Simulation summary

clean Ge(001)-(2×1), reaction NH3(g) → NH2* + H* (dissociative adsorption) at the two atoms of one dimer (bare Ge and bare Ge), surface supercell of 2.56 nm² / HSE06-D3(BJ)//r2SCAN+rVV10 (remark: r2SCAN+rVV10 missed its lab check on barriers) / activation barrier (from the adsorbed state) 1.44 eV / transition-state energy (relative to the separated reactants) 0.28 eV / reverse barrier 1.19 eV
methyl-terminated amorphous SiO₂ with residual OH (2.8 Si-CH₃ and 1.4 OH per nm²), a model of SiOCH, reaction C2F3O2* + H* → CF3COOH at a full inhibitor layer of CF3COOH (bound by CF3COOH + OH* → C2O2F3* + H2O; 0.7 per nm²), supercell area of 1.45 nm² / ωB97M-V//r2SCAN+rVV10 (remark: r2SCAN+rVV10 missed its lab check on layers' densities and losses; from a constrained structure, not a true saddle; one patch of a glass that a learned potential made; the products lie above the transition state; the saddle may be that of another motion; the slab may have a lower form) / activation barrier 3.95 eV
amorphous Ta₂O₅ surface bearing 4.7 OH groups per nm², reaction O-H* + AlMe2(OiPr) → O-AlMe(OiPr)* + CH4 (first ligand exchange), surface supercell of 1.27 nm² / r2SCAN+rVV10 (remark: this method missed its lab check on barriers; one patch of a glass that a learned potential made; the saddle covers only part of the step) / activation barrier (from the adsorbed state) 0.66 eV / transition-state energy (relative to the separated reactants) -1.91 eV / reverse barrier (from the adsorbed products) 1.81 eV
pristine TiN(100), reaction Mo(PhEt)2 → C16H19Mo* + H* (by C-H scission, on the surface's metal atoms; Mo(PhEt)2 = bis(ethylbenzene)molybdenum) at a full inhibitor layer of aniline (bound by aniline → C6H6N* + ½ H2; 4.5 per nm²), less one molecule per cell,, supercell area of 1.78 nm² / r2SCAN+rVV10 (remark: not checked against measurements; other bonds change too) / activation barrier (from the adsorbed state) 1.74 eV
otherwise clean Si(001)-2×1, with one Ge atom in the nearest like top site that isn't bonded to the site, reaction Cl* + H* → HCl(g) (recombinative desorption) at the two atoms of one dimer (Si-Cl and Si-H), 2.36 nm² cell / r2SCAN+rVV10 (remark: this method missed its lab check on barriers; a lower path may exist; no saddle was found) / activation barrier 2.90 eV
0.50 ML O/Mo(110) in the (2×1) phase (3-fold hollow sites), reaction BuSH → SBu* + H* (by S-H scission, with the H going to the surface's O; BuSH = butanethiol), supercell area of 1.12 nm² / r2SCAN+rVV10 (remark: this method missed its lab check on barriers) / activation barrier (from the adsorbed state) 0.29 eV / transition-state energy (relative to the separated reactants) -1.15 eV
AlN(0001), with three F for every four top Al atoms, etch step *AlF + HF(g) → *AlF-F + H (on 1 N) (HF splitting its H-F bond), at a site with one N that starts bonded to Al at 1.91, Al at 1.91, Al at 1.91 and Al at 1.91 Å, 1.00 nm² cell / r2SCAN+rVV10 (remark: not checked against measurements; a higher saddle may lie on the way; the polar slab has an unscreened field; the saddle covers only a later part of the step) / activation barrier (from the adsorbed state) 1.21 eV / transition-state energy (relative to the separated reactants) -0.35 eV
bare Cu(111) slab, reaction RuCpEt(CO)2 → Ru(C5H5)(CO)2* + Et* (RuCpEt(CO)2 = dicarbonyl(cyclopentadienyl)(ethyl)ruthenium), supercell area of 0.88 nm² / optB88-vdW//r2SCAN+rVV10 (remark: r2SCAN+rVV10 missed its lab check on barriers; a lower path may exist; the saddle may be that of another motion) / activation barrier (from the adsorbed state) 0.99 eV / transition-state energy (relative to the separated reactants) 0.18 eV